| Compound | Case | Method | Remark | Net s spin on the atom (in its PAW sphere) [electrons] |
|---|---|---|---|---|
| InGaZnO4 in a low-density amorphous state at 4.75 g/cm³ | H atom (neighbours In at 2.28 Å (which has 5 O); nearest O at 1.90 and 2.48 Å) with the most spin in its sphere at an O vacancy holding two H (charge +1; as two H on metals; the missing O was bonded to 2 In and 1 Ga; nearest metals Ga at 1.7 Å, In at 2.0 Å, In at 2.4 Å, Ga at 3.3 Å and Zn at 3.9 Å) | LAK on r2SCAN geometries | a learned potential made the glass; the structure isn't a minimum in HSE06; this form is never the stable one in HSE06 | 0.283 |